We ran PBEsol on CaTiPt6 (P4/mmm, No. 123) and found that its formation energy from the elements is -0.74 eV per atom.
When C3H5F5NNb (Pna2_1, No. 33) is calculated with r²SCAN+D3(BJ), the formation energy from the elements is -1.40 eV per atom.
We ran RPA@PBEsol on Fe3Ni (Cmmm, No. 65) (remark: doubtful: it includes the strain energy of another functional's geometry) and found that its formation energy from the elements is 0.01 eV per atom.
We ran BEEF-vdW on RuNiCu3Al5 (P4mm, No. 99) and found that its formation energy from the elements is -0.42 eV per atom.
We ran MACE-MPA-0 (machine-learned potential) on MnFeCo3Ni3 (P4mm, No. 99) and found that its formation energy from the elements is -0.03 eV per atom.
We ran optB88-vdW on Ge3In2Te6 (R-3m, No. 166) (remark: doubtful: it includes the strain energy of another functional's geometry) and found that its formation energy from the elements is -0.16 eV per atom.
We ran PBEsol on Sc5AlGaN7 (R3m, No. 160) and found that its formation energy from the elements is -1.68 eV per atom.
When SrAg4Sn (F-43m) is calculated with PET-OMAD-S (machine-learned potential), the formation energy from the elements is -0.25 eV per atom.
We ran r2SCAN on Au2CuBi (P4/mmm, No. 123) and found that its formation energy from the elements is 0.08 eV per atom.
We ran PBEsol on Hf3Zr2N5 (C2/m) and found that its formation energy from the elements is -1.98 eV per atom.
We ran PBEsol on Ta2Si3 (C2/m, No. 12) and found that its formation energy from the elements is -0.39 eV per atom.
We ran PBEsol on Ag5Si2 (P-1, No. 2) and found that its formation energy from the elements is 0.15 eV per atom.